Calculated properties

reaction MoCl4(gas) + 4/3 NH3(gas) ⟶ Mo(solid) + 2/3 N2(gas) + 4 HCl(gas) / ωB97M-V with measured sublimation enthalpies (remark: this method missed its lab check) / ΔH_298K for the reaction: 0.20 eV
the reaction Ru(CH2CHCH2)2(cod)(g) + 9 H2(g) → Ru(s) + 4 C2H4(g) + 6 CH4(g), cod: 1,5-cyclooctadiene / ωB97M-V with measured sublimation enthalpies (remark: this method missed its lab check) / ΔH_298K for the reaction: -5.44 eV